Computed values

| formula | symmetry | case | method | remark | result |
|---|---|---|---|---|---|
| AgZnGa | No. 107 | - | HISS | - | density of states within about 0.2 eV of the Fermi level 0.206 states/eV per atom; mean Fermi velocity 13.95 10⁵ m/s |
| Ti5V3C2N2 | No. 8 | (010) surface, d_slab = 6.8 Å | r2SCAN+rVV10 | - | density of states within about 0.2 eV of the Fermi level 0.592 states/eV per atom; spin polarisation near the Fermi level 11.26 % |
| YAuSi | No. 186 | (11-20) surface, d_slab = 8.5 Å | HSE06 | doubtful | density of states within about 0.2 eV of the Fermi level 0.144 states/eV per atom |
| Ba3Rh | No. 63 | (100) surface, d_slab = 10.6 Å | r2SCAN | - | density of states within about 0.2 eV of the Fermi level 0.903 states/eV per atom |
| AgCuAl3 | No. 164 | (10-10) surface, d_slab = 11.0 Å | optPBE-vdW | doubtful | density of states within about 0.2 eV of the Fermi level 0.396 states/eV per atom |
| LaYRuCu | - | (110) slab, t ≈ 7 Å, outermost Cu atoms replaced with Au | WC | - | density of states within about 0.2 eV of the Fermi level 0.634 states/eV per atom |
| MgYPdAu | No. 216 | - | optB86b-vdW | - | density of states within about 0.2 eV of the Fermi level 0.582 states/eV per atom; mean Fermi velocity 6.811 10⁵ m/s |
| Au2Ag3 | C2/m | - | PBEsol | - | density of states within about 0.2 eV of the Fermi level 0.260 states/eV per atom; shear modulus (Hill average) 34.11 GPa; Young's modulus (Hill average) 94.67 GPa; Poisson's ratio (Hill average) 0.388; longitudinal speed of sound in a polycrystal 3.617 km/s; transverse speed of sound in a polycrystal 1.549 km/s |